{"compound": "NaCl-type scandium antimonide", "lab value": "bulk modulus = 58 GPa", "method": "GGA-PBEsol", "bulk modulus [GPa]": 72}